crystal & symmetry & system & method & remark & result & measured \\
\hline
MgCuP(110) slab & F-43m, cubic & slab thickness = 8.2 Å & DFT-PBEsol & - & ionization energy 3.47 eV & - \\
SrPd2GaSi & P4/nmm, tetragonal & Sb substitutional on Si (SbSi), substituted fraction x = 1/8 & optB88-vdW & - & density of states within about 0.4 eV of the Fermi level 0.544 states/eV per atom & - \\
Lu2Cu2SrPbSe6 & Amm2, orthorhombic & - & HISS & - & hole mass (harmonic mean over directions) 1.115 m_e; energy of mixing from LuCuPbSe3 and LuCuSrSe3 in the Cmcm structure -0.069 meV/atom & - \\
SrAg3Ga2 & P-1, triclinic & neutral C in an interstitial position (C_i), 24-atom host supercell, chemical potentials taken from the elemental phases & MACE-MPA-0 (machine-learned potential) & - & defect formation energy 2.56 eV & - \\
BaPtPdAl2(110) slab & Cmme, orthorhombic & slab thickness = 6.7 Å & v2-sregTM & doubtful & density of states within about 0.2 eV of the Fermi level 0.490 states/eV per atom & - \\
Zr2PtNi2(100) slab & P4/mbm, tetragonal & slab thickness = 10.3 Å & hybrid DFT (HSE06) & - & work function 3.66 eV & - \\
IrAgBi2O8 & P2/m, monoclinic & - & OFR2 & - & density of states within about 0.4 eV of the Fermi level 0.458 states/eV per atom & - \\
Ge3Si3N8 & R3, rhombohedral & In substitutional on Ge (InGe), substituted fraction x = 1/6 & DFT-PBEsol & - & substitution energy 2.66 eV & - \\
TaPd2(010) slab & Immm, orthorhombic & slab thickness = 5.8 Å & DFT-PBEsol & - & work function 4.54 eV & - \\
BaCaAs2 & P-6m2, hexagonal & - & optB88-vdW & - & theoretical gap between filled and empty levels 0.000 eV & - \\
VNb4O12 & P1, triclinic & - & hybrid DFT (HSE06) & doubtful & theoretical widest gap near the Fermi level 2.974 eV & - \\
HfPtPd2 & Cmcm & (001) surface, 4.6 Å film & DFT (r2SCAN) & - & density of states within about 0.2 eV of the Fermi level 0.485 states/eV per atom & - \\
FrY2F7 & Cmmm, orthorhombic & S substitutional on F (SF) (site 2 of 3), substituted fraction x = 1/21 & hybrid DFT (HSE06) & - & substitution energy 5.85 eV & - \\
CaTiIr2Ge(100) slab & I-4m2, tetragonal & slab thickness = 6.0 Å & DFT (LDA) & - & density of states within about 0.2 eV of the Fermi level 0.582 states/eV per atom & - \\
NiSiP2 & P-4m2 & - & HISS & - & density of states within about 0.4 eV of the Fermi level 0.248 states/eV per atom & - \\
TaTe2Br2 & C2/m & (110) surface, 11.1 Å film & hybrid DFT (HSE06) & doubtful: it includes the strain energy of another functional's geometry & surface energy -0.06 J/m2 & - \\
silver ferrite & - & (001) thin film, thickness ≈ 10 Å, indices referred to the ordered cell, Cu substituted for the outermost Ag & HISS & - & net moment 1.00 μB/atom & - \\
Pt2Si & P31m & Co substituting for Pt (4-fold site), 1 in 18 & HSE12s & - & density of states within about 0.4 eV of the Fermi level 0.195 states/eV per atom & - \\
zinc silicate-V & Imma, orthorhombic & Cu substitutional on Zn (CuZn) (site 2 of 3), substituted fraction x = 1/8 & hybrid DFT (HSE06) & - & theoretical widest gap near the Fermi level 3.469 eV; theoretical gap between filled and empty levels 3.469 eV; net spin moment of the cell 1 μB; largest spin moment on one atom 0.778 μB & undoped Zn2SiO4 (willemite, R-3): band gap = 5.4 eV \\
cadmium oxide & P63mc, hexagonal & neutral O interstitial (O_i), 32-atom cell, O-rich growth conditions & DFT (r2SCAN) & - & defect formation energy 1.45 eV & - \\
CdHg3ZnTe5(100) slab & Imm2, orthorhombic & slab thickness = 6.8 Å & DFT-PBEsol & - & theoretical band gap 0.87 eV & - \\
BaBePH(11-20) slab & P3m1, trigonal & slab thickness = 13.9 Å & PET-MAD-S 1.6 (machine-learned potential) & - & surface energy 0.62 J/m2 & - \\
V2Al3 & P4/m, tetragonal & In substitutional on Al (In_Al) (next to 6 Al and 6 V), substituted fraction x = 1/18 & DFT (r2SCAN) & - & density of states within about 0.4 eV of the Fermi level 0.646 states/eV per atom & - \\
PtPd14Bi & Amm2, orthorhombic & neutral Pt on the Pd site (PtPd) (site 2 of 7), 32-atom host supercell, chemical potentials taken from the elemental phases & hybrid DFT (HSE06) & doubtful: it includes the strain energy of another functional's geometry & defect formation energy 0.03 eV & - \\